Simulation summary

According to r²SCAN with semicore states, a Ga atom (bonded to 5 O at 1.85 to 2.06 Å) (the higher in coupling of 2 such) in amorphous indium gallium oxide with an atomic In:Ga ratio of 1:2 (pristine, quenched model 5) (remark: such values missed their lab check; a learned potential made the glass) has a ⁷¹Ga quadrupolar coupling constant C_Q of 11.9 MHz.

At the r²SCAN level, a Ga atom (bonded to 4 O; 3.46 Å from the defect) at an O vacancy holding two H (charge +2; as one H on metal and a hydroxyl; the missing O was bonded to 1 In and 2 Ga; nearest metals Ga at 2.0 Å, Ga at 2.1 Å, In at 2.4 Å, In at 3.0 Å and Ga at 3.7 Å) in amorphous In-Ga oxide (In:Ga = 2:1) (remark: such values missed their lab check; a learned potential made the glass) shows a ⁷¹Ga quadrupolar coupling constant C_Q of -17.6 MHz and an electric field gradient asymmetry parameter of 0.86.

According to LAK on r²SCAN geometries, a Ga atom (bonded to 4 O; 3.81 Å from the defect) at an O vacancy holding one H (charge -1; as H on metal; the missing O was bonded to 1 In, 2 Ga and 1 Zn; nearest metals In at 1.6 Å, Ga at 2.0 Å, Ga at 2.1 Å, Zn at 2.7 Å and Ga at 3.5 Å) in amorphous In-Ga-Zn oxide (In:Ga:Zn = 2:3:1) (remark: such values missed their lab check; a learned potential made the glass; it may ionize in a larger cell; metals trap two of the electrons, and in HSE06 such forms are almost never as stable as charge +1) has a ⁷¹Ga quadrupolar coupling constant C_Q of -15.2 MHz.

According to HSE06 on r²SCAN geometries, a Ga atom (bonded to 4 O; 4.00 Å from the defect) at an O vacancy holding two H (charge 0; as two H on metals; the missing O was bonded to 3 Ga; nearest metals Ga at 1.8 Å, Ga at 1.9 Å, Ga at 2.0 Å, Ga at 2.8 Å and Ga at 3.2 Å) in amorphous Ga2O3 (remark: such values missed their lab check; a learned potential made the glass) has a ⁷¹Ga quadrupolar coupling constant C_Q of 14.3 MHz.

At the HSE06 on r²SCAN geometries level, a Ga atom (bonded to 5 O; 2.85 Å from the defect) at interstitial H (charge +1; as a hydroxyl; nearest metals Ga at 2.4 Å, Ga at 2.5 Å, Ga at 2.9 Å, Ga at 3.1 Å and Zn at 3.3 Å) in amorphous gallium zinc oxide with an atomic Ga:Zn ratio of 5:1 (remark: such values missed their lab check; a learned potential made the glass) shows a ⁷¹Ga quadrupolar coupling constant C_Q of 23.7 MHz.

At the r²SCAN level, a Ga atom (bonded to 4 O; 3.40 Å from the defect) at interstitial H (charge -1; as H on metal; nearest metals Ga at 1.6 Å, Zn at 1.8 Å, Zn at 3.0 Å, Ga at 3.4 Å and Ga at 3.4 Å) in amorphous gallium zinc oxide with an atomic Ga:Zn ratio of 2:1 (remark: such values missed their lab check; a learned potential made the glass; usually not the lowest form at this charge; the sign means little, as η is near 1) shows a ⁷¹Ga quadrupolar coupling constant C_Q of 19.4 MHz and an electric field gradient asymmetry parameter of 0.90.

According to r²SCAN, a Ga atom (bonded to 5 O; 2.81 Å from the defect) at an O vacancy holding one H (charge -1; as H on metal; the missing O was bonded to 4 Ga; nearest metals Ga at 1.4 Å, Ga at 1.8 Å, Ga at 2.3 Å, Ga at 2.5 Å and Ga at 3.3 Å) in amorphous indium gallium oxide with an atomic In:Ga ratio of 1:5 (remark: such values missed their lab check; a learned potential made the glass; it may ionize in a larger cell; metals trap two of the electrons, and in HSE06 such forms are almost never as stable as charge +1; the sign means little, as η is near 1) has a ⁷¹Ga quadrupolar coupling constant C_Q of -27.7 MHz and an electric field gradient asymmetry parameter of 0.97.

At the r²SCAN with semicore states level, a Ga atom (bonded to 4 O at 1.79 to 1.96 Å) in amorphous gallium zinc oxide with an atomic Ga:Zn ratio of 1:1 (pristine, quenched model 3) (remark: such values missed their lab check; a learned potential made the glass) shows a ⁷¹Ga quadrupolar coupling constant C_Q of 25.0 MHz.

At the r²SCAN level, a Ga atom (bonded to 5 O; 3.39 Å from the defect) at interstitial H (charge +1; as a hydroxyl; nearest metals Ga at 2.3 Å, In at 2.8 Å, Ga at 3.0 Å, Zn at 3.1 Å and Ga at 3.2 Å) in amorphous indium gallium zinc oxide with an atomic ratio of In:Ga:Zn = 1:4:1 (remark: such values missed their lab check; a learned potential made the glass; includes a lasting rearrangement of the glass) shows a ⁷¹Ga quadrupolar coupling constant C_Q of -8.5 MHz and an electric field gradient asymmetry parameter of 0.51.